First-principles data

the gas-phase reaction IrH(PF3)4 → IrH(PF3)3 + PF3; ωB97M-V//PBE0-D3(BJ) (remark: not checked against measurements); reaction Gibbs energy, Δ$_{r}$G, at T = 700 K and p = 1 bar 27 kJ mol⁻¹